Computed values

| formula | symmetry | functional | net magnetization [Bohr magnetons per atom] |
|---|---|---|---|
| Bi2LiKO4 | C2 | rev-vdW-DF2 | 0.00 |
| Th3CuPO5 | P3m1 | DFT (r2SCAN) | 0.00 |
| MgKP | P63/mmc | hybrid DFT (HSE06) | 0.00 |
| Ba2TaO3N | Immm | hybrid DFT (HSE06) | 0.00 |